{"formula": "hexagonal perovskite rubidium nickel chloride", "xc": "MACE-MPA-0+D3(BJ) (machine-learned potential)", "remark": "not the ground state", "elastic constant C44 [GPa]": 5.45, "isotropic Poisson ratio (VRH)": 0.301}
{"formula": "tetragonal germanium oxide", "case": "(100) face, 11.1 Å film", "xc": "PBEsol", "average nearest-neighbor distance [Å]": 1.868, "z_max − z_min of the slab's atomic positions [Å]": 10.85, "minimum distance between any two atoms [Å]": 1.833}
{"formula": "Pt2CuAl", "sg": "P4/mmm", "case": "neutral Pt vacancy, 32-atom cell", "xc": "PBEsol", "average outward displacement of the defect's nearest neighbors [Å]": -0.047, "largest displacement magnitude among host-lattice atoms [Å]": 0.057}
{"formula": "K4Na4AsPCl2", "sg": "Pm", "xc": "PBEsol", "calculated E_gap (HOMO-LUMO) [eV]": 0.018}